DFT results

PBE+D3(BJ) predicts that 4Hb-Se$_2$Ta has a unit cell dimension a of 3.430 Å, a cell parameter along the c axis of 24.61 Å, a mass per unit volume of 8.980 g cm⁻³ and an average nearest-neighbor distance of 2.595 Å. In experiments on it, a = 3.46, c = 25.18 Å (4H(b)). In experiments on Se2Ta (α), the density is 8.6 g/cm³.